r2SCAN+rVV10 gives a surface Ga atom (bonded to 3 O, and to O of the adsorbate; 1.3 Å below the adsorbate-free surface's top heavy atom) beside intact adsorbed O3 on OH-terminated amorphous InGaZnO₄ (6.9 OH nm⁻²) (θ = 0.86 nm⁻²) (remark: one small patch, and a learned potential made the glass; the surface is metastable, as it has a lower form; a bond of the surface opens) a shortest Ga-O bond distance of 1.82 Å, a longest Ga–O bond length of 1.89 Å and a Ga–O bond length to the adsorbate of 1.86 Å.